{"compound": "amorphous In-Ga-Zn oxide (In:Ga:Zn = 5:1:3)", "system": "O atom (bonded to 1 Ga and 2 Zn; 3.23 Å from the defect) at an O vacancy (charge +2; the missing O was bonded to 2 In and 2 Zn; nearest metals Zn at 2.3 Å, In at 2.6 Å, Zn at 2.8 Å, In at 2.8 Å and Ga at 3.1 Å)", "method": "HSE06 on r2SCAN geometries", "remark": "such values missed their lab check; a learned potential made the glass; includes a lasting rearrangement of the glass", "¹⁷O quadrupole coupling constant (C_Q) [MHz]": 4.80}
{"compound": "a-InGaZnO4 (low density, 5.24 g/cc)", "system": "O atom (bonded to 1 In, 1 Ga and 1 Zn; 3.37 Å from the defect) at an O vacancy (charge +2; the missing O was bonded to 1 In, 1 Ga and 1 Zn; nearest metals Ga at 2.1 Å, In at 2.4 Å, Zn at 2.4 Å, Zn at 2.8 Å and In at 3.2 Å)", "method": "LAK on r2SCAN geometries", "remark": "such values missed their lab check; a learned potential made the glass", "¹⁷O quadrupole coupling constant (C_Q) [MHz]": 4.62}
{"compound": "a-In–Ga–Zn–O with cation ratio In:Ga:Zn = 2:1:1", "system": "O atom (neighbours Ga at 1.80 Å (which has 4 O), Zn at 1.96 Å (4 O), In at 2.12 Å (6 O); 3.21 Å from the defect) at interstitial H (charge -1; as H on metal; nearest metals Zn at 1.6 Å, In at 1.8 Å, In at 3.2 Å, In at 3.4 Å and Ga at 3.5 Å)", "method": "LAK on r2SCAN geometries", "remark": "such values missed their lab check; a learned potential made the glass; usually not the lowest form at this charge; includes a lasting rearrangement of the glass", "¹⁷O quadrupole coupling constant (C_Q) [MHz]": 4.27, "asymmetry parameter of the nuclear quadrupole interaction": 0.77}
{"compound": "a-In–Ga–Zn–O with cation ratio In:Ga:Zn = 3:1:2", "system": "O atom (bonded to 3 In and 1 Ga; 3.74 Å from the defect) at interstitial H (charge -1; as a hydroxyl; nearest metals In at 2.3 Å, In at 2.4 Å, In at 2.4 Å, In at 2.8 Å and In at 2.9 Å)", "method": "DFT-r2SCAN", "remark": "such values missed their lab check; a learned potential made the glass; it may ionize in a larger cell; metals trap two of the electrons, and in HSE06 such forms are almost never as stable as charge +1", "¹⁷O quadrupole coupling constant (C_Q) [MHz]": -2.95, "asymmetry parameter of the nuclear quadrupole interaction": 0.23}